formula, symmetry, system, method, result
AlGa3N3P, Cm, -, HSE06 hybrid DFT, computed Eg 0.98 eV
LuCsS2(11-20), R-3m, 8.1 Å film, GGA-PBEsol, electron affinity (EA) 1.55 eV
PtKRbCl6, F-43m, -, GGA-PBEsol, compression modulus 15 GPa
Bi3SbSe2Te4, Pm, -, GLLB-SC, hole effective mass (harmonic mean over directions) 0.096 mₑ